With r2SCAN ΔSCF on r2SCAN+rVV10 geometries, we obtain for a surface Ni atom (bonded to 6 Si, and to Ti of the adsorbate; 1.2 Å below the adsorbate-free surface's top heavy atom; one of 2 alike) beside reacted TiCl4 (split into Cl3Ti (on Ni and Si) and Cl (on Si)) on bare Pnma-NiSi(010) (shortest cell edge along b) (surface concentration Γ = 0.89 nm⁻²) (remark: its lab check passed, but had no case like this; the thin slab distorts; the surface is metastable, as it has a lower form; other products may be lower) a binding energy offset of the nickel 2p3/2 photoemission peak from the substrate's own peak of -0.50 eV, a Ni 2p3/2 initial-state shift vs. the substrate line of -0.37 eV and a core-hole screening contribution to the Ni 2p3/2 BE shift relative to the substrate signal of -0.13 eV.